Q: What does r2SCAN+SOC give for neutral antisite Ir on the Sn sublattice (site 2 of 3) in Sr2Ir3AgSn4 [P-4m2] (30-atom simulation cell, with respect to the elemental phases) (remark: doubtful: it includes the strain energy of another functional's geometry)?
A: The formation enthalpy is 1.5 eV.

Q: What does r²SCAN give for a neutral Sr monovacancy in SrRuCoAs2 [I-4m2] (25-atom simulation cell, with respect to the elemental phases)?
A: The formation enthalpy is 2.6 eV.

Task: estimate the revTPSS result for a neutral Sr monovacancy in Sr2RuAlO6 [Fm-3m] (40-atom simulation cell, with respect to the elemental phases) (remark: not the ground state; doubtful: it includes the strain energy of another functional's geometry).
Answer: formation enthalpy 7.5 eV

Q: What does r²SCAN give for a neutral In vacancy (site 4 of 4) in In4Ga3As6Sb [R3m] (42-atom cell, from the pure elements) (remark: doubtful)?
A: The formation enthalpy is 3.5 eV.

Q: What does MS0 give for a neutral Te monovacancy (site 1 of 4) in TiMo2Se2Te4 [P3m1] (36-atom simulation cell, with respect to the elemental phases) (remark: doubtful: it includes the strain energy of another functional's geometry)?
A: The formation enthalpy is 2.7 eV.

Q: What does HSE06+D3(BJ) give for neutral antisite In on the Se sublattice (next to 3 In) in InGaSSe [R3m] (32-atom simulation cell, with respect to the elemental phases) (remark: doubtful: it includes the strain energy of another functional's geometry)?
A: The formation enthalpy is 3.0 eV.

Task: estimate the r2SCAN+SOC result for a neutral Cu monovacancy in TiIrCuAl [F-43m] (32-atom simulation cell, with respect to the elemental phases).
Answer: formation enthalpy 0.3 eV

Q: What does HSE06+D3(BJ) give for a neutral Te monovacancy in AuAsTe [Pca21] (24-atom simulation cell, with respect to the elemental phases) (remark: doubtful: it includes the strain energy of another functional's geometry)?
A: The formation enthalpy is 3.0 eV.

Q: What does SevenNet-0 (machine-learned potential) give for a neutral Co-on-Ir antisite in Hf4IrCo3 [R-3m] (32-atom cell, from the pure elements)?
A: The formation enthalpy is 1.1 eV.

Task: estimate the BEEF-vdW result for a neutral Zr monovacancy in CuZrBr6 [C2] (32-atom simulation cell, with respect to the elemental phases) (remark: doubtful: it includes the strain energy of another functional's geometry).
Answer: formation enthalpy 8.6 eV

Q: What does SevenNet-0 (machine-learned potential) give for a neutral Al monovacancy (2-fold site) in BaPd2Al9 [P6/mmm] (24-atom simulation cell, with respect to the elemental phases)?
A: The formation enthalpy is 0.8 eV.

Task: estimate the r²SCAN result for a neutral Hg vacancy (site 3 of 5) in MgHg5SeTe5 [P1] (36-atom cell, from the pure elements).
Answer: formation enthalpy 1.7 eV

Task: estimate the r2SCAN+D4 result for a neutral Ga monovacancy in Li2TlGaSe4 [I-4] (64-atom simulation cell, with respect to the elemental phases) (remark: doubtful: it includes the strain energy of another functional's geometry).
Answer: formation enthalpy 4.3 eV

Task: estimate the PET-OMAD-S (machine-learned potential) result for a neutral Pd interstitial in LaY2Pd9 [P4/mmm] (24-atom cell, from the pure elements).
Answer: formation enthalpy 2.1 eV

Q: What does LDA give for a neutral S vacancy (site 2 of 4) in K2B2S7 [P-1] (44-atom cell, from the pure elements) (remark: doubtful: it includes the strain energy of another functional's geometry)?
A: The formation enthalpy is 1.2 eV.

Q: What does r2SCAN+SOC give for neutral antisite Ta on the Ti sublattice in TiTaSi [P31m] (27-atom simulation cell, with respect to the elemental phases) (remark: doubtful: it includes the strain energy of another functional's geometry)?
A: The formation enthalpy is 0.7 eV.